GdInO3 in R-3c by DFT-r2SCAN -> lowest ω_opt(Γ) (< 0 if imaginary) -155.8 cm⁻¹